Simulation summary

gaseous ReO(NMe2), name: (dimethylamido)oxorhenium by G0W0@ωB97X-D3(BJ)//ωB97X-D3(BJ) (remark: not checked against measurements) → binding energy of occupied level 13 counted down from the HOMO, degenerate levels counted once 14.3 eV, binding energy of occupied level 14 counted down from the HOMO, degenerate levels counted once 14.9 eV, binding energy of occupied level 15 counted down from the HOMO, degenerate levels counted once 16.3 eV, binding energy of occupied level 16 counted down from the HOMO, degenerate levels counted once 16.6 eV, binding energy of occupied level 17 counted down from the HOMO, degenerate levels counted once 17.1 eV, binding energy of occupied level 18 counted down from the HOMO, degenerate levels counted once 21.1 eV
gaseous Zn(SiMe3), name: (trimethylsilyl)zinc by G0W0@ωB97X-D3(BJ)//ωB97X-D3(BJ) (remark: not checked against measurements) → binding energy of occupied level 13 counted down from the HOMO, degenerate levels counted once 22.9 eV
gaseous HfCp2F2, name: bis(cyclopentadienyl)difluorohafnium by G0W0@ωB97X-D3(BJ)//ωB97X-D3(BJ) (remark: not checked against measurements) → binding energy of occupied level 13 counted down from the HOMO, degenerate levels counted once 14.1 eV, binding energy of occupied level 14 counted down from the HOMO, degenerate levels counted once 14.5 eV, binding energy of occupied level 15 counted down from the HOMO, degenerate levels counted once 17.9 eV, binding energy of occupied level 16 counted down from the HOMO, degenerate levels counted once 18.3 eV, binding energy of occupied level 17 counted down from the HOMO, degenerate levels counted once 22.9 eV, binding energy of occupied level 18 counted down from the HOMO, degenerate levels counted once 27.4 eV
gaseous Fe(CO)3(CNMe), name: tricarbonyl(methyl isocyanide)iron by G0W0@ωB97X-D3(BJ)//ωB97X-D3(BJ) (remark: not checked against measurements; a ground state's spin is unsure) → binding energy of occupied level 13 counted down from the HOMO, degenerate levels counted once 15.6 eV, binding energy of occupied level 14 counted down from the HOMO, degenerate levels counted once 17.2 eV, binding energy of occupied level 15 counted down from the HOMO, degenerate levels counted once 18.0 eV, binding energy of occupied level 16 counted down from the HOMO, degenerate levels counted once 18.5 eV, binding energy of occupied level 17 counted down from the HOMO, degenerate levels counted once 19.3 eV, binding energy of occupied level 18 counted down from the HOMO, degenerate levels counted once 25.8 eV
gaseous MoCp2F2, name: bis(cyclopentadienyl)difluoromolybdenum by G0W0@ωB97X-D3(BJ)//ωB97X-D3(BJ) (remark: not checked against measurements) → binding energy of occupied level 13 counted down from the HOMO, degenerate levels counted once 13.9 eV, binding energy of occupied level 14 counted down from the HOMO, degenerate levels counted once 14.5 eV, binding energy of occupied level 15 counted down from the HOMO, degenerate levels counted once 14.5 eV, binding energy of occupied level 16 counted down from the HOMO, degenerate levels counted once 18.1 eV, binding energy of occupied level 17 counted down from the HOMO, degenerate levels counted once 18.4 eV, binding energy of occupied level 18 counted down from the HOMO, degenerate levels counted once 18.9 eV
gaseous HfEtCl3, name: trichloro(ethyl)hafnium by G0W0@ωB97X-D3(BJ)//ωB97X-D3(BJ) (remark: not checked against measurements) → binding energy of occupied level 13 counted down from the HOMO, degenerate levels counted once 24.8 eV
gaseous Co(allyl)(CO), name: (allyl)(carbonyl)cobalt by G0W0@ωB97X-D3(BJ)//ωB97X-D3(BJ) (remark: not checked against measurements) → binding energy of occupied level 13 counted down from the HOMO, degenerate levels counted once 13.1 eV, binding energy of occupied level 14 counted down from the HOMO, degenerate levels counted once 14.6 eV, binding energy of occupied level 15 counted down from the HOMO, degenerate levels counted once 15.7 eV, binding energy of occupied level 16 counted down from the HOMO, degenerate levels counted once 16.0 eV, binding energy of occupied level 17 counted down from the HOMO, degenerate levels counted once 16.2 eV, binding energy of occupied level 18 counted down from the HOMO, degenerate levels counted once 16.2 eV
gaseous Y(iPr-fmd)2, name: bis(N,N'-diisopropylformamidinato)yttrium by G0W0@ωB97X-D3(BJ)//ωB97X-D3(BJ) (remark: not checked against measurements) → binding energy of occupied level 13 counted down from the HOMO, degenerate levels counted once 13.5 eV, binding energy of occupied level 14 counted down from the HOMO, degenerate levels counted once 13.7 eV, binding energy of occupied level 15 counted down from the HOMO, degenerate levels counted once 14.4 eV, binding energy of occupied level 16 counted down from the HOMO, degenerate levels counted once 14.6 eV, binding energy of occupied level 17 counted down from the HOMO, degenerate levels counted once 15.1 eV, binding energy of occupied level 18 counted down from the HOMO, degenerate levels counted once 16.4 eV